Calculated properties

At the ωB97X-D3(BJ) level, gaseous Cr(CO)4⁻ (doublet, anion of: tetracarbonylchromium) shows a shortest Cr–C bond length (central atom to ligand) of 1.806 Å, a longest centre–ligand distance r$_{max}$(Cr–C) of 1.878 Å, a minimum C-Cr-C angle of 88 deg and a maximum C-Cr-C angle of 168 deg.
At the ωB97X-D3(BJ) level, gaseous Cr(CO)5⁺ (doublet, cation of: pentacarbonylchromium) (remark: a ground state's spin is unsure) shows a shortest Cr–C bond length (central atom to ligand) of 1.972 Å, a longest centre–ligand distance r$_{max}$(Cr–C) of 1.996 Å, a minimum C-Cr-C angle of 85 deg and a maximum C-Cr-C angle of 177 deg.
At the PBE0-D3(BJ) level, gaseous Cr(CO)5 shows a shortest center-to-ligand Cr-C distance of 1.820 Å, a longest center-to-ligand Cr-C distance of 1.893 Å, an intrinsic atomic orbital (IAO) charge of the central Cr atom of 0.38 e and a Bader charge of the central Cr atom of 1.15 e.